According to PBE, a two-dimensional (2D) nanosheet of molybdenum diselenide (MoSe2) has a WF of 5.06 eV.
At the MS2 level, a two-dimensional (2D) nanosheet of WNCl (remark: doubtful) shows a WF of 5.25 eV.
At the WC level, a sheet of MoReS4 (+2.4% biaxial strain in its plane) shows a WF of 4.42 eV.
According to PBE, a two-dimensional (2D) nanosheet of ZrMoTe4 (remark: doubtful: it relaxed to a cell whose proportions differ from the given one's by over 8%) has a WF of 5.12 eV.